First-principles data

r2SCAN with HSE06 band edges run on trirutile O6Sb2Zn, Al_Zn, at the chemical potential limit most favorable to the defect (remark: further charges may be stable) finished: formation energy at the VBM for charge state 0 = 0.12 eV
r2SCAN+rVV10 run on ZrSi2(010) [Cmcm]/Nd2O2Se(01-11) [P-3m1] junction (remark: this method failed a lab check: work of separation) finished: work of separation (WoS) = 1.11 J m-2
r²SCAN run on Cu7LaO12 (Im-3), for T = 300 K finished: frequency ω at which the normalized cumulative κ_L reaches 50% = 66 cm^-1, frequency ω at which the normalized cumulative κ_L reaches 90% = 200 cm^-1
r2SCAN + spin-orbit coupling run on FeNi5 (C2/m) finished: m_orb(Fe) for M ∥ [0.13 0 1] = 0.054 Bohr magnetons, Fe orbital moment for magnetization along the b axis = 0.050 Bohr magnetons
HSE06 + spin-orbit coupling run on P2PdSi3 (P1), electrons finished: maximum S²σ/τ at 300 K = 10 ×10¹⁰ W/(m K² s), maximum S²σ/τ at 600 K = 31 ×10¹⁰ W/(m K² s), maximum S²σ/τ at 900 K = 52 ×10¹⁰ W/(m K² s)
r²SCAN run on AuZn3Zr2 (Fmmm), 197Au Mössbauer spectrum finished: nuclear quadrupole splitting of Au = 3.04 mm/s, electric field gradient V_zz at Au = 28.7 ×10²¹ V/m², η_Q(Au) = 0.07
r²SCAN run on IrNbTa6 (Cmmm) finished: electric field gradient V_zz at Ir = 2.07 ×10²¹ V/m², η_Q(Ir) = 0.37
r²SCAN run on BiCuS3Sr (Pnma) finished: electron polaron effective mass = 1.8 m_0
HSE06 run on Br8KV2 (C2/m) finished: highest V on-site moment magnitude within atom-centered spheres = 1.78 Bohr magnetons
r2SCAN + spin-orbit coupling run on FePd3 (P63/mmc) finished: Fe orbital moment for magnetization along the c axis = 0.061 Bohr magnetons, Pd orbital moment for magnetization along the c axis = 0.033 Bohr magnetons, μ_orb of Fe (spins ∥ a) = 0.069 Bohr magnetons, μ_orb of Pd (spins ∥ a) = 0.031 Bohr magnetons
r²SCAN run on AgAu2Ba8Ir (P2/m) finished: electric field gradient V_zz at Ir = 1.59 ×10²¹ V/m², η_Q(Ir) = 0.51, size of the Ir NMR quadrupolar coupling C_Q = 31.3 MHz, maximum iridium nuclear quadrupole resonance (NQR) frequency = 16.3 MHz
G0W0@PBE run on zircon-type LuO4V (I41/amd), based on the r2SCAN crystal structure finished: calculated E_g = 4.90 eV [experimental value: band gap 3.8 eV (single crystal)]
r2SCAN with HSE06 band edges run on beta-N4Si3, Gd_Si (remark: 4f levels left out) finished: (0/-1) acceptor level above the valence band = 1.27 eV, (0/-1) acceptor level below the conduction band = 4.50 eV
r2SCAN + spin-orbit coupling run on Ti4Fe2Ga5 (P2/m) finished: Fe orbital moment for magnetization along the b axis = 0.031 Bohr magnetons, m_orb(Fe) for M ∥ [1 0 −0.43] = 0.032 Bohr magnetons
r2SCAN+rVV10 with HSE06 band edges run on C6H4CsNO3 (P21/c), F_O, Wyckoff 4e, x = 0.14, y = 0.49, z = 0.16, equilibrated with the competing phases the compound would decompose into (remark: further charges may be stable) finished: formation energy at the VBM for charge state +1 = -0.12 eV
r2SCAN + spin-orbit coupling run on MnRu3Ti4 (P4/mmm) finished: Mn orbital moment for magnetization along the c axis = 0.012 Bohr magnetons, μ_orb of Mn (spins ∥ a) = 0.014 Bohr magnetons
r²SCAN run on Hg2Ru2O7 (Fd-3m) finished: electric field gradient V_zz at Hg = -23.8 ×10²¹ V/m², η_Q(Hg) = 0.11, size of the Hg NMR quadrupolar coupling C_Q = 222 MHz, maximum mercury nuclear quadrupole resonance (NQR) frequency = 111 MHz, η_Q(Ru) = 0.29
r2SCAN+rVV10 run on KAuThTe3 (Cmcm) finished: electric field gradient V_zz at Au = -4.51 ×10²¹ V/m², η_Q(Au) = 0.30
r2SCAN+U run on CsEu2I5 (P21/c) finished: Curie point temperature = 1.6 K, mean-field ordering temperature = 2.8 K, Curie–Weiss temperature = 2.8 K, magnon bandwidth W = 0.37 meV, spin-wave stiffness coefficient = 0.55 meV Å², exchange stiffness parameter = 0.01 pJ/m
HSE06 + spin-orbit coupling run on Hf2N2Se (P63/mmc) finished: intrinsic conductivity normalised by the relaxation time τ at 900 K = 0.0010 ×10¹⁸ per Ω m s
GW (G0W0@r2SCAN) run on CuNaTe (P4/nmm) finished: calculated lowest direct bandgap = 1.93 eV, calculated band gap including spin-orbit coupling = 1.77 eV, calculated lowest direct bandgap including spin-orbit interaction = 1.77 eV
r²SCAN run on CFePtY2 (P4/mmm) finished: electric field gradient V_zz at Pt = 12.2 ×10²¹ V/m², η_Q(Pt) = 0.00
r²SCAN run on MgZn2-type Ru2Sm finished: antiferromagnetic ordering temperature in the absence of 4f moments = 131 K, T_MF (4f moments excluded) = 177 K, Curie-Weiss temperature Θ_CW (4f moments not included) = 113 K
r²SCAN run on BaN8OSi6 (Imm2) (remark: signs depend on the cell's orientation) finished: electronic part of the linear electro-optic coefficient r51 = 0.12 pm/V, electronic part of the linear electro-optic coefficient r13 = 0.12 pm/V